Calculated properties

1. elementary step *COH → *CO + *H on the Si/Ti-terminated (131) facet of TiSi2 (C54 structure, a < b < c): rev-vdW-DF2 breaking O-H bond distance at the TS 1.26 Å, transition-state imaginary-mode wavenumber with immobile slab atoms, sign dropped 1385 cm-1, Q_ads^TS (Bader, net) -1.46 e, zero-point energy correction to the forward activation energy -0.17 eV
2. the reaction CH3OH* → CH3O* + H* on Mo(321) precovered with 6.3 I per nm², 1.11 nm² cell: rev-vdW-DF2 (remark: the layer rearranges into a higher form than its reference, and a lower one may exist) breaking O-H bond distance at the TS 1.30 Å, transition-state imaginary-mode wavenumber with immobile slab atoms, sign dropped 1435 cm-1, Q_ads^TS (Bader, net) -0.41 e, zero-point energy correction to the forward activation energy -0.19 eV
3. CH3OH* → CH3O* + H* on EtCp-precovered Rh(211) (1.7 EtCp/nm²), cell cross-section 1.78 nm^2: rev-vdW-DF2 breaking O-H bond distance at the TS 1.37 Å, transition-state imaginary-mode wavenumber with immobile slab atoms, sign dropped 1224 cm-1, Q_ads^TS (Bader, net) -0.27 e, zero-point energy correction to the forward activation energy -0.22 eV